| formula | space group | case | functional | remark | result |
|---|---|---|---|---|---|
| grossite (Al4CaO7) | - | vacant oxygen site, atomic position 4e: 0, 0.47, 0.25 | r2SCAN with HSE06 band edges | further charges may be stable | emission width at 300 K (hole capture at charge 0) 0.81 eV |
| 3R-CuO2Sc | - | cobalt replacing scandium | r2SCAN with HSE06 band edges | - | emission width at 300 K (hole capture at charge -2) 0.42 eV |
| corundum-type Mg4O9Ta2 | P-3c1, #165 | interstitial magnesium | r2SCAN with HSE06 band edges | further charges may be stable | emission width at 300 K (hole capture at charge +1) 0.77 eV |
| wurtzite-kesterite Ag2S4SiZn | - | vacant sulfur site, site at 0.82 0.34 0.72, multiplicity 2, Wyckoff letter a | r2SCAN with HSE06 band edges | further charges may be stable | emission width at 300 K (electron capture at charge +2) 0.42 eV |
| ordered MgSn0.5Ge0.5N2 | Pmn21, #31 | carbon replacing nitrogen, 4b site (0.23, 0.82, 0.11) | r2SCAN with HSE06 band edges | further charges may be stable | emission width at 300 K (hole capture at charge -1) 0.45 eV |
| BaBr6Th | Pmma, #51 | vacant bromine site, Wyckoff position 2f (0.25, 0.5, 0.04) | r2SCAN+rVV10 with HSE06 band edges | further charges may be stable | emission width at 300 K (hole capture at charge 0) 0.42 eV |
| BBrO3Pb2 | P321, #150 | vacant bromine site | r2SCAN with HSE06 band edges | - | emission width at 300 K (hole capture at charge 0) 0.41 eV |
| As4FeSi4 | P1, #1 | oxygen replacing arsenic, site at 0.76 0.66 0.57, multiplicity 1, Wyckoff letter a | r2SCAN with HSE06 band edges | - | emission width at 300 K (hole capture at charge 0) 0.23 eV |
| ScGa7N8 | Cm | interstitial Ga | r2SCAN with HSE06 band edges | further charges may be stable | emission width at 300 K (hole capture at charge +1) 0.58 eV |
| CaGeO3 perovskite | Pnma, #62 | nitrogen replacing oxygen, crystallographic site 8d, x/a = 0.21, y/b = 0.54, z/c = 0.71 | r2SCAN with HSE06 band edges | - | emission width at 300 K (hole capture at charge -1) 0.65 eV |
| wurtzite GaN | P63mc | Ca on Ga's site | HSE06 | further charges may be stable | emission width at 300 K (electron capture at charge 0) 0.46 eV |
| Ca5O6Zn | C2/m, #12 | lithium replacing zinc | r2SCAN with HSE06 band edges | further charges may be stable | emission width at 300 K (electron capture at charge 0) 0.61 eV |
| tetragonal BaO3Ti | P4mm, #99 | vacant oxygen site, 1b site (0.5, 0.5, 0.04) | DD-RSH-CAM | further charges may be stable; By its imaginary polar vibration the perfect crystal would distort at 0 K, and these numbers are for the undistorted form | emission width at 300 K (hole capture at charge +1) 0.74 eV |
| CdZn7Se8 | F-43m | Se on Cd's site | r2SCAN with HSE06 band edges | further charges may be stable | emission width at 300 K (electron capture at charge +1) 0.36 eV |
| Ba2Ge2Te5 | Pna21, #33 | iodine replacing tellurium, site at 0.08 0.7 0.55, multiplicity 4, Wyckoff letter a | r2SCAN+rVV10 with HSE06 band edges | - | emission width at 300 K (hole capture at charge 0) 0.28 eV |
| ordered Sr0.25Ca0.75O | Pm-3m, #221 | lithium replacing calcium | r2SCAN with HSE06 band edges | further charges may be stable | emission width at 300 K (electron capture at charge 0) 0.55 eV |